HISS+SOC gives Ba<sub>2</sub>Bi<sub>2</sub>Ca<sub>3</sub>O<sub>2</sub> [P-4m2] a directionally averaged hole effective mass (harmonic mean) of 0.162 mₑ and a highest zone-center phonon frequency of the computed cell of 441.0 cm^-1.

HSE06 predicts that Sr2FeO2F2 [I4/mmm] (remark: without LO-TO splitting) has a highest-frequency Γ mode without LO–TO splitting of 484 cm^-1.

PBEsol predicts that AsSeZn [P-3m1] (remark: without LO-TO splitting) has a highest-frequency Γ mode without LO–TO splitting of 254 cm^-1.

AM05 gives Cl<sub>3</sub>Cs [R-3m] (remark: doubtful: it includes the strain energy of another functional's geometry) a heat of formation of -1.0 eV atom⁻¹.

PBEsol predicts that MgSc2HfO6 [R3] has a total (electronic + ionic) dielectric constant of 18.

r2SCAN+SOC gives Mo<sub>5</sub>TaV<sub>2</sub> [I4/mmm] (with the lattice vectors of TaNb<sub>2</sub>Mo<sub>5</sub>) a near-Fermi-level density of states (DOS, window half-width ≈ 0.2 eV) of 0.564 states/eV per atom.

SOGGA11 gives AuCuV<sub>2</sub> [P4mm] a mean atomic volume of 15 Å³ per atom.

r2SCAN predicts that Co<sub>3</sub>CuNi<sub>2</sub>Pt<sub>6</sub> [C2/m] has a computed bandgap of 0.0 eV.